| Formula | Space group | Functional | Remark | Energy of formation [eV/atom] |
|---|---|---|---|---|
| tetragonal Al5HfMn2 | #139 | SOGGA11 | doubtful: it includes the strain energy of another functional's geometry | -0.33 |
| cubic Cr3Ni | #223 | AM05 | - | 0.05 |
| orthorhombic Pb2S3Sn | #71 | HSE06 | doubtful: it includes the strain energy of another functional's geometry | -0.49 |
| orthorhombic Al2Ba2O5 | #71 | r2SCAN | - | -2.91 |
| trigonal B4Ga2N5P | #156 | rev-vdW-DF2 | - | -0.48 |
| tetragonal MnNi14Sn | #123 | r2SCAN | - | -0.05 |
| orthorhombic MoTa3W2 | #65 | r2SCAN | doubtful: it includes the strain energy of another functional's geometry | -0.12 |
| cubic Fe3Mo | #221 | MS-B86bl | - | 0.14 |
| monoclinic HgPb5Se6 | #12 | PET-OMAD-S (machine-learned potential) | - | -0.45 |
| hexagonal Co2Mg3Y | #191 | r2SCAN | - | 0.19 |
| rhombohedral NiPt2Ru3 | #160 | HSE06 | - | 0.66 |
| tetragonal LuNbO4 | #141 | N12 | - | -3.03 |
| AgAu5In2 | Pmm2 | r2SCAN | - | -0.15 |
| monoclinic C7Ta6Zr | #12 | WC | doubtful: it includes the strain energy of another functional's geometry | -0.78 |
| monoclinic Ba2CuFe2N3 | #15 | HSE06 | - | -0.55 |
| rhombohedral Al2Au2Cd2Sr | #166 | PET-OMat-S (machine-learned potential) | - | -0.40 |